With DFT-r2SCAN, we obtain for O incorporated on the P sublattice neighboring a H interstitial defect in zinc-blende gallium(III) phosphide (F-43m, No. 216) (charge state 0) an atoms-in-molecules (AIM) charge of one gallium atom 6.0 Å from the defect's center of 0.80 e.
With HISS, we obtain for H interstitial close to the Ge(001)/HfO₂ interface (2.3 Å inside the Ge at interface 2, the lower (001) face against HfO₂, bonds to 2 Ge in the +1 charge state and to 1 Ge in the -1 charge state) (remark: one site in one model; shallow levels aren't counted; its depth differs with its charge) a charge state stable for all Fermi levels in the Ge band gap of -1 e.
Calculations on HCO adsorbed on Mo(110) with a precoverage of 2.7 N(CH₃)₂ nm⁻² (in-plane cell area 1.12 nm²) with optB88-vdW//rev-vdW-DF2 (remark: the same calculation in rev-vdW-DF2 missed its lab check on clean surfaces) yield a formation energy relative to CH₄(g), H₂O(g) and H₂(g) of 0.10 eV and a weakening of adsorption relative to the clean surface (positive if weaker) of -0.06 eV.
Calculations on CH₃CH(CH₃)OH* dissociation to CH₃CH(CH₂)OH* and H* on the Ru(0001) surface at a Cp precoverage of 1.9 nm⁻² (in-plane cell area 1.59 nm²) with harmonic transition-state theory on RPBE//rev-vdW-DF2 (remark: any barrier to entering the layer is left out; may be too fast, as any rise to the separated fragments isn't counted) yield a log10 of the unblocked reaction probability per gas-surface encounter at 300 °C (no blocking by the layer) of -15.6.
Calculations on Si-Si bond cleavage in Si(OH)₃-SiH₂F (a cluster model of silicon) by HF₂⁻ in aqueous solution (with 3 extra explicit water molecules and 1 M etchant, via an associative route) with DLPNO-CCSD(T)/CBS//B3LYP-D4 plus ωB97M-V/SMD solvation (remark: this method missed its lab check) yield a reactant-complex free energy at 25 °C, referenced to the free reactants of 12.5 kJ/mol, a ΔG_TS1 relative to the sum of the isolated reactants (Si–F bond making, T = 25 °C) of 43.0 kJ/mol, a Gibbs energy change from the separated reactants to the first intermediate (adduct) at 25 °C of 26.2 kJ/mol, a free energy of the Si–Si cleavage transition state TS2 at 25 °C relative to the reactants at infinite separation of 66.2 kJ/mol, a free energy of intermediate 2, with the bond cleaved and a new group on the centre, relative to the isolated reactants at 25 °C of 34.8 kJ/mol and a G_rel of the 3rd TS (H transfer, T = 25 °C, zero at separated reactants) of 41.1 kJ/mol.
Calculations on gaseous RuO(CH3N(CH3)NH)F3 with ωB97X-D3(BJ) (remark: spin-contaminated) yield a permanent dipole moment of 10.16 D.
With PBEsol ΔSCF on HSE06 geometries, we obtain for an O atom (bonded to 3 Si at 1.78 to 1.82 Å; 4.5 Å from the defect's centre; 5.6 Å into the amorphous SiO2 from the interface) at an O vacancy (charge +2; 4.3 Å into the amorphous SiO2 from the interface) in a stack of (1-100) GaN capped with SiO₂ (remark: atoms' shifts narrowly missed their lab check; one small model of the interface; not converged with the cell's size) an O 1s BE shift vs. the same atom without the defect of 2.81 eV and an initial-state O 1s binding energy shift relative to the same atom in the defect-free structure of 3.21 eV.
With DFT-r2SCAN, we obtain for Cd incorporated on the Si sublattice in 4H-carborundum (4H polytype, charge -2, on the Si site with 4 C at 1.88 to 1.89 Å, atom: C with 3 Si at 1.81 Å and 1 Cd at 2.15 Å, 2.2 Å from the defect) a C Bader charge q (ground state) of -2.56 e and a Bader charge difference Δq of C (defective minus pristine crystal) of 0.17 e.
With HSE06 ΔSCF on r²SCAN geometries, we obtain for In on Ge's site next to N on Ge's site in diamond-cubic Ge (Fd-3m) (at the measured lattice, charge 0, atom: In with 1 N at 2.34 Å and 3 Ge at 2.60 to 2.61 Å, part of the defect) (remark: such values missed their lab check, which had only other elements; one k-point can split like atoms by about 0.3 eV) an In 3d BE shift referenced to the indium-on-germanium defect with charge -1 of 0.81 eV.
Calculations on Cu incorporated on the Zn sublattice neighboring Mg incorporated on the Zn sublattice in wurtzite zinc(II) oxide (P6₃mc, No. 186) (charge 0, spin 1/2, about C1 symmetry, nucleus: Mg with 4 O at 1.95 to 1.97 Å, part of the defect, 3.24 Å from the atom with the most spin) with DFT-HSE06 (remark: the isotropic part lacks core polarization) yield a ²⁵Mg Fermi contact term a_iso of 0.23 MHz and a b(²⁵Mg) = (A∥ − a)/2 of -0.13 MHz.
Calculations on the first transition state for cleavage of the Sc–O bond in the Sc₂O₃ cluster model Sc(OH)F(H₂O)-OSc(OH)₂(H₂O) by HF₂⁻ in aqueous solution (3 further explicit waters, etchant at 1 mol/L, a path on which the metal first binds the new group; at this point: Sc-F forms) with ωB97M-V/SMD//B3LYP-D4 yield a Sc-O Wiberg bond order (bond to the leaving group) of 0.54.
With LAK on r²SCAN geometries, we obtain for an In atom (bonded to 5 O; 3.92 Å from the defect) at interstitial H (charge -1; as H on metal; nearest metals In at 1.8 Å, In at 1.9 Å, In at 2.1 Å, Zn at 3.1 Å and In at 3.4 Å) in amorphous ternary oxide containing indium and zinc in a mole ratio of 5 to 1 (remark: such values missed their lab check, which had only other elements; a learned potential made the glass; the structure isn't a minimum in HSE06; usually not the lowest form at this charge) a C_Q (e²qQ/h) of ¹¹⁵In of -283 MHz.
Calculations on a Zn atom (bonded to 5 O and 1 H; to 5 O without the defect; 1.82 Å from the defect) at interstitial H (charge -1; as H on metal; nearest metals Ga at 1.6 Å, Zn at 1.8 Å, Ga at 2.9 Å, Ga at 3.2 Å and Zn at 3.2 Å) in amorphous Ga-Zn oxide (Ga:Zn = 2:1) with LAK on r²SCAN geometries (remark: such values missed their lab check; a learned potential made the glass; usually not the lowest form at this charge) yield a ⁶⁷Zn C_Q of -22.1 MHz.
Calculations on the gas-phase protolysis WCl3F2 + HF → WCl2F3 + HCl with transition-state theory with Eckart tunneling on ωB97M-V//ωB97X-D3(BJ) (remark: this method missed its lab check on rates; overstated, as the saddle lies below the reactants; strong spin-orbit coupling is left out) yield a log10 rate constant (cm3 molecule-1 s-1, 100 °C, high-P limit) of -10.4, a log10 rate constant (cm3 molecule-1 s-1, 200 °C, high-P limit) of -11.0, a log10 rate constant (cm3 molecule-1 s-1, 300 °C, high-P limit) of -11.4 and a log10 rate constant (cm3 molecule-1 s-1, 400 °C, high-P limit) of -11.6.
With r²SCAN on r²SCAN+rVV10 geometries, we obtain for a C atom (in a molecule with no bond to the surface; bonded to 2 H, C and Si) of intact adsorbed (3-aminopropyl)triethoxysilane on α-cristobalite SiO₂(101) slab terminated by 2.4 Me3SiO and 2.4 OH groups per nm² of surface (adsorbate coverage of 0.61 per nm²) (remark: one of several forms of this termination) a ground-state q_Bader(C) of -0.72 e, a net Bader charge of the core-ionized carbon atom, core-hole charge included of -1.39 e and a number of electrons gained by the adsorbate on core-hole formation from Bader analysis, which overestimates the charge transfer of 0.08.
Calculations on ZnEt2 adsorbed on hydroxylated α-Al2O3(0001), with 5.1 terminal OH and 5.1 bridging OH per nm² (molecular adsorbate, areal density 0.73 nm⁻²) with r²SCAN+rVV10 (remark: not checked against measurements) yield an adsorption energy (negative if bound) of -0.78 eV.
Calculations on Fe on Hf's site in HfZrO4 (Pc) (polar orthorhombic phase, Hf and Zr in alternate (001) planes, charge +1, spin 5/2, about C1 symmetry, nucleus: O with 1 Fe at 2.07 Å, 1 Hf at 2.09 Å and 2 Zr at 2.11 to 2.25 Å, 2.07 Å from the atom with the most spin) with r²SCAN on HSE06 geometries (remark: a lower, rearranged state exists) yield an e²qQ/h for ¹⁷O of -1.34 MHz and a local spin population from Voronoi analysis of 0.135 electrons.
Calculations on the transition state of the gas-phase ligand exchange Ru(C2H5)Cp(CO)2 + Al(CH3)3 → Ru(C2H5)(CH3)(CO)2 + Al(CH3)2Cp (singlet path, step 1 of 2) with ωB97X-V yield an Al-C bond distance (bond that forms during the reaction) of 2.40 Å and an Al-C Mayer bond order (bond formed by the reaction) of 0.33.
With DFT-r2SCAN, we obtain for layered hexagonal (held flat) GaN with Be on 25% of the cation sites and Sn on 25% of the cation sites (stress-free, one quasi-random Ga24Be12Sn12N48 cell) (remark: not checked against measurements) an energy relative to the wurtzite phase of 352.3 meV per formula unit.
With CCSD(T)//ωB97X-D3(BJ), we obtain for the gas-phase dissociation PGMEA → CH3OCH2CH(O)CH3 + CH3CO (parent molecule: 1-methoxy-2-propyl acetate) (remark: not checked against measurements) a bond dissociation energy at 0 K of 4.31 eV.
Calculations on 2L CdCl₂ with antiparallel AbC-AcB stacking order (registry given bottom first, anions in caps) with r²SCAN+rVV10 (remark: not checked against measurements) yield a potential step (top vacuum minus bottom vacuum) of -14.8 mV, a V_top − V_bottom (mean electrostatic potential at each layer's atoms) of -13.9 mV and a transferred electron density Δn (bottom layer → top layer) of 0.17 ×10¹² cm⁻².
Calculations on the etch step (*C)3CF + F(g) → (*C)2CF2 + *C• (F• breaking the C-C back bond) on diamond(111) fully terminated by F, one per top-layer C atom (surface area of 0.88 nm² per cell) with r²SCAN+rVV10 yield a net Bader charge on the reacting F atom at the saddle point of -0.45 e.
Calculations on HBr adsorbed on GaN(0001) with 3/4 ML F (three F per four top Ga atoms) (coverage 0.95 per nm², reacted: split into Br (on Ga) and H (on F), 1 Br-H bond opened) with rev-vdW-DF2//r²SCAN+rVV10 (remark: not checked against measurements; the slab has an unscreened polarization field) yield a reactive adsorption energy relative to the gas-phase molecule (negative = exothermic) of -1.63 eV.
With RPBE//rev-vdW-DF2, we obtain for the reaction Ir(EtCp)(cod)* → Ir(EtCp)* + cod* on Ir(111) precovered with 5.6 NH per nm² (1.61 nm² cell, cod: 1,5-cyclooctadiene) (remark: the layer has a lower arrangement that the search missed; the search may have missed a lower arrangement of the layer; the path may rise further; only an estimate, as no saddle converged; DFT didn't follow the whole path; the reactant is unbound in this method, so this means little) a forward barrier Ea,fwd, referenced to the adsorbed reactant of 2.36 eV.
With r²SCAN molecular dynamics, we obtain for the recoil ejection of Br from the surface of initially bare Cu(110), then modified (added Br: 11.2 per nm²) (kick along the outward normal to the Br atom, which has 2 Br-Cu bonds to the surface and is outermost, 0.72 nm² cell at 0 K) (remark: this method missed its lab check on differences between elements' cohesive energies) a threshold recoil energy Eth of 4.36 eV and a minimum recoil energy for ejection over the removal energy at frozen geometry of 1.18.
With r²SCAN+rVV10, we obtain for a bilayer of WSiGeN4 (N-Si-N-W-N-Ge-N from the bottom) on WSiGeN4 (N-Ge-N-W-N-Si-N from the bottom) in AbBcBbA AcCbCcA stacking (registry given bottom first, anions in caps) (remark: not checked against measurements) an E_rel (reference: AbBcBbA BaAcAaB stacking) of 93.38 meV per unit cell and an interlayer separation measured between the facing planes of atoms of 3.522 Å.
With DFT-PBEsol, we obtain for Hf₀.₂₅Zr₀.₇₅O₂ in the tetragonal P42/nmc structure with Y replacing 6.25% of the cations, charge-balanced by vacancies on 1.56% of the O sites (zero pressure, one Zr₂₃Hf₇Y₂O₆₃ SQS) (remark: not checked against measurements) an orientationally averaged ε∞ of 5.42.
Calculations on the reaction Al(C2H5)(Cp)* → Al(C2H5)* + (Cp)* on Al-terminated NiAl(100) with r²SCAN+rVV10//rev-vdW-DF2 (remark: this method puts whole depositions too far uphill; an adsorbate's ring lies on the surface, and has nearly left its metal) yield a reaction energy relative to isolated adsorbed species, without coadsorbate interactions of -1.25 eV.
Calculations on the etch step (*Si)2(*SiH)Si• + BCl3(g) → (*Si)2(*SiH)SiCl + BCl2(g) (the dangling bond taking Cl from BCl3) on H-terminated Si(100)-(2×1) (one H per dimer atom) (simulation cell of 1.18 nm²) with r²SCAN+rVV10 yield a newly formed Si–Cl bond distance in the product state of 2.08 Å.
With r²SCAN ΔSCF, we obtain for a Ga atom (neighbours O at 1.83, 1.84 and 1.90 Å; H at 1.61 Å; nearest metal Zn at 2.99 Å; 1.61 Å from the defect) at an O vacancy holding one H (charge +1; as H on metal; the missing O was bonded to 2 Ga and 2 Zn; nearest metals Zn at 1.8 Å, Ga at 1.9 Å, Ga at 2.4 Å, Zn at 2.4 Å and Ga at 3.5 Å) in amorphous In-Ga-Zn oxide (In:Ga:Zn = 1:3:6) (remark: not checked against measurements; a learned potential made the glass; without the cell's charged background, about 0.2 eV higher per unit of positive charge) a gallium 2p core-level binding energy minus its mean value in the film without defects of 0.54 eV.
With PBEsol ΔSCF on r²SCAN+rVV10 geometries, we obtain for a Zr atom (in C6H18N3Zr; bonded to 3 N, and to 3 O of the surface) of the adsorbed product of the step O-H* + Zr(NMe2)4 → O-Zr(NMe2)3* + HNMe2 on surface-hydroxylated m-ZrO₂(001) (7.5 OH_br/nm²) (adsorbate coverage of 0.93 per nm²) (remark: not checked against measurements; the product may have lower forms; less sure for a transition metal in a compound) a Zr 3d5/2 CLS relative to Zr bonded to 4 N in gaseous TDMAZ of 0.37 eV.
With DFT-r2SCAN, we obtain for an In atom (bonded to 6 O; 2.53 Å from the defect) at interstitial H (charge -1; as H on metal; nearest metals In at 2.1 Å, In at 2.2 Å, In at 2.4 Å, In at 2.5 Å and In at 3.2 Å) in amorphous In₂O₃ (remark: not checked against measurements; a learned potential made the glass; usually not the lowest form at this charge; includes a lasting rearrangement of the glass; without the cell's charged background, about 0.2 eV higher per unit of positive charge; with the core hole its sign may differ) an initial-state contribution to the In 1s binding energy shift from the average over In atoms in the defect-free film of 0.07 eV and an In 1s BE shift (initial state only, same atom, defective minus pristine) of 0.43 eV.